| crystal | space group | expt. | functional | result |
|---|---|---|---|---|
| Ni5Mg4Ga | P4/m | - | DFT (PBE) | calculated density 5.529 g/cm^3; mean nearest-neighbour distance 2.555 Å; a 6.840 Å; unit-cell edge length c 2.955 Å; average distance from the Mg site to its 14 nearest neighbors 2.812 Å |
| C14 TiZn2 | P63/mmc | a = 5.074, c = 8.227 Å (hexagonal) | DFT (PBEsol) | calculated density 6.900 g/cm^3; mean nearest-neighbour distance 2.583 Å; a 4.978 Å; unit-cell edge length c 8.012 Å; average distance from the Ti site to its 16 nearest neighbors 2.933 Å |
| Mg2SmNd | Fm-3m | - | DFT (PBEsol) | calculated density 4.869 g/cm^3; mean nearest-neighbour distance 3.362 Å; a 7.765 Å; average distance from the Mg site to its 8 nearest neighbors 3.362 Å |
| AgGaO2 | Cmmm, no. 65 | - | DFT (PBE) | calculated density 5.706 g/cm^3; mean nearest-neighbour distance 2.000 Å; a 7.989 Å; b 9.798 Å; unit-cell edge length c 3.117 Å; average distance from the Ag site to its 4 nearest neighbors 2.381 Å |
| TaInO2 | P-6m2, no. 187 | - | DFT (PBE) | calculated density 9.464 g/cm^3; mean nearest-neighbour distance 2.210 Å; a 3.001 Å; unit-cell edge length c 7.371 Å; average distance from the O site to its 3 nearest neighbors 2.134 Å |
| GeTi3C3Sn | Pm, no. 6 | - | DFT (PBEsol) | calculated density 5.081 g/cm^3; mean nearest-neighbour distance 2.046 Å; a 5.674 Å; b 3.558 Å; unit-cell edge length c 6.546 Å; conventional-cell β 113.5 degrees |
| AlGaP2 | P-4m2, no. 115 | - | DFT (PBE) | calculated density 3.157 g/cm^3; mean nearest-neighbour distance 2.382 Å; a 3.895 Å; unit-cell edge length c 5.501 Å; average distance from the Al site to its 4 nearest neighbors 2.380 Å |
| SrTiO3 | R3m | SrTiO3 (Pm-3m): density = 5.12 g/cm³ (293 K) | DFT (PBEsol) | calculated density 5.145 g/cm^3; mean nearest-neighbour distance 2.073 Å; a 5.511 Å; unit-cell edge length c 6.754 Å; average distance from the Sr site to its 12 nearest neighbors 2.757 Å |
| CdCuPb2O4 | I4mm, no. 107 | - | r2SCAN+rVV10 | calculated density 8.167 g/cm^3; mean nearest-neighbour distance 2.130 Å; a 5.616 Å; unit-cell edge length c 25.31 Å; average distance from the Cu site to its 4 nearest neighbors 1.960 Å |
| In5P2As3 | Cm, no. 8 | - | DFT (PBEsol) | calculated density 5.280 g/cm^3; mean nearest-neighbour distance 2.583 Å; a 14.08 Å; b 4.247 Å; unit-cell edge length c 10.40 Å; conventional-cell β 119.5 degrees |
| MgHgSeTe | P3m1 | - | DFT (PBE) | calculated density 5.612 g/cm^3; mean nearest-neighbour distance 2.719 Å; a 4.491 Å; unit-cell edge length c 7.310 Å; average distance from the Mg site to its 4 nearest neighbors 2.713 Å |
| CoIrRu2CuAl5 | Pm, no. 6 | - | DFT (PBEsol) | calculated density 8.440 g/cm^3; mean nearest-neighbour distance 2.514 Å; a 6.518 Å; b 2.976 Å; unit-cell edge length c 6.611 Å; conventional-cell β 91.21 degrees |